DFT results

With r²SCAN+U, we obtain for Ti₃O₅ in #63 a magnetic moment per atom of 0.0 μB/atom.

With r²SCAN, we obtain for Li₄CoH₅ in #87 an elongation of the Wulff polyhedron of 1, an ECS flatness of 1, a Wulff-averaged surface energy of 0.58 J/m^2 and a formation energy at a particle size of 5 nm of -0.346 eV/atom.

Calculations on MnSn₃Ge₈Te₁₂ in #8 with r²SCAN+rVV10 yield a V/N of 28 Å³/atom.

Calculations on Y2Cd in I4/mmm with r²SCAN yield a V/N of 29 Å³/atom.

Calculations on the (101) surface of Nb5GaSb2 in I4/mcm with the study of adsorption in HSE06 (starting from r²SCAN's structures) yield an adsorption energy E_ads of O at the HSE06 level of -2.267 eV.

Calculations on TaIn15As16 in I-43m with HSE06 yield a computed Eg of 0.0 eV.

Calculations on tungsten-site ruthenium in delta-WO₃ with the study of a defect (r²SCAN, against HSE06's band edges) yield a formation energy of the defect with the Fermi level at mid-gap, under growth conditions that favour it of 2.01 eV.

With r²SCAN, we obtain for Zr₅C₃As₂ in #166 a B0 of 180 GPa.